Simulation summary

Within HSE06 hybrid DFT, Cu2InAlS4 (I-42m) is found to have a theoretical band gap of 1.76 eV.
Within HSE06 hybrid DFT, Cs2CdZn2O4 (C2/m) is found to have a theoretical band gap of 2.80 eV.
AgAlBr3Cl (P1) was studied in HSE06 hybrid DFT, where its theoretical band gap equals 4.59 eV.
Within HSE06 hybrid DFT, Ba2SrIn2Sb4 (C2/m) is found to have a theoretical band gap of 0.00 eV.